Computed values

When Zn₂GaIn₃O₈ [R-3m, rhombohedral] is calculated with r²SCAN, the formation energy from the elements is -1.8 eV atom⁻¹.
When WAs [P6₃mc, hexagonal] is calculated with RPBE (remark: doubtful: it includes the strain energy of another functional's geometry), the formation energy from the elements is 0.6 eV atom⁻¹.
When Ba₂LaNbSe₆ [C2/m, monoclinic] is calculated with SevenNet-l3i5 (machine-learned potential), the formation energy from the elements is -1.5 eV atom⁻¹.
We ran PET-OMat-S (machine-learned potential) on AuCuIn₂Sn₆ [C2, monoclinic] and found that its formation energy from the elements is -0.1 eV atom⁻¹.
We ran GGA-PBEsol on Mg₂TiSiO₆ [Cm, monoclinic] and found that its formation energy from the elements is -2.9 eV atom⁻¹.
When HfPtSi [F-43m, cubic] is calculated with optB88-vdW, the formation energy from the elements is -1.0 eV atom⁻¹.
When TiNiCuLi [P4mm] is calculated with MACE-MPA-0 (machine-learned potential) (remark: doubtful: it relaxed to a cell whose proportions differ from the given one's by over 8%), the formation energy from the elements is -0.1 eV atom⁻¹.
We ran GGA-PBEsol on Y₂PtSnO₆ [R-3, rhombohedral] and found that its formation energy from the elements is -2.1 eV atom⁻¹.
We ran GGA-PBE on HfNb4C5 [R-3m] and found that its formation energy from the elements is -0.7 eV atom⁻¹.
When Mg₂Cd [Fm-3m, cubic] is calculated with vdW-DF2, the formation energy from the elements is 0.0 eV atom⁻¹.
We ran PET-OMat-S+D3(BJ) (machine-learned potential) on ScB₇N₈ [Cmm2, orthorhombic] and found that its formation energy from the elements is -1.0 eV atom⁻¹.
We ran GGA-PBE on niobium nitride [P-62m, hexagonal] and found that its formation energy from the elements is -1.2 eV atom⁻¹. Experimentally, NbN (hexagonal) has a formation enthalpy of -56.8 kcal/mol.